DFT results

| compound | space group | system | measured | theory | result |
|---|---|---|---|---|---|
| AlGeTe₃ | - | neutral tellurium vacancy defect in a sheet, 40-atom cell | - | HSEsol | calculated widest gap near the Fermi level 1.753 eV; calculated gap between filled and empty levels 1.753 eV |
| indium gallium phosphide In₂GaP₃ | P2₁ | neutral phosphorus vacancy defect (next to 1 Ga and 3 In), 24-atom cell | - | mBJ | calculated widest gap near the Fermi level 0.902 eV; calculated gap between filled and empty levels 0.000 eV |
| strontium hafnium oxide SrHfO₃ | Cmcm | - | SrHfO3 (cubic perovskite, Pm-3m): band gap = 6.1 eV | B3PW91 | calculated widest gap near the Fermi level 5.822 eV; calculated gap between filled and empty levels 5.822 eV |
| K₃YB₂O₆ | Pnnm | aluminum dopant on a boron site, 25% Al | - | DFT-HSE06 | calculated widest gap near the Fermi level 4.215 eV; calculated gap between filled and empty levels 4.215 eV |
| magnesium scandium tin nitride MgSc₆SnN₈ | P4̄2m | - | - | DD-PBE0 | calculated widest gap near the Fermi level 3.111 eV; calculated gap between filled and empty levels 3.111 eV |
| gallium aluminum nitride GaAl₇N₈ | Amm2 | neutral aluminum vacancy defect (site 1 of 5), 48-atom cell | - | DFT-PBEsol | calculated widest gap near the Fermi level 2.979 eV; calculated gap between filled and empty levels 0.000 eV |
| Ga₃P₂As | Pm | tellurium dopant on an arsenic site (site 1 of 2), 12.5% Te | - | DFT-r2SCAN | calculated widest gap near the Fermi level 1.643 eV; calculated gap between filled and empty levels 0.000 eV |
| β-GaS | P63/mmc | Hf substituting for Ga, 1 in 16 | undoped GaS (P63/mmc): band gap = 2.5 eV | HSE06+D3(BJ) | calculated widest gap near the Fermi level 1.576 eV; calculated gap between filled and empty levels 0.000 eV; net spin moment of the cell 1 μB; largest spin moment on one atom 0.381 μB |
| Sc2InAlN4 | Cmmm | Hf substituting for Sc, 1 in 8 | - | revTPSS | calculated widest gap near the Fermi level 0.920 eV; calculated gap between filled and empty levels 0.000 eV |
| cadmium indium tin oxide CdIn₂SnO₆ | R3 | - | - | DSH | calculated widest gap near the Fermi level 3.578 eV; calculated gap between filled and empty levels 3.578 eV |
| hafnium platinum indium antimonide Hf₂Pt₂InSb | Fdd2 | - | - | DFT-HSE06 | calculated widest gap near the Fermi level 1.188 eV; calculated gap between filled and empty levels 1.188 eV |
| magnesium bismuth oxide MgBi₄O₈ | P1 | tin dopant on a bismuth site (site 3 of 4), 1 in 8 | - | DFT-HSE06 | calculated widest gap near the Fermi level 1.201 eV; calculated gap between filled and empty levels 0.000 eV |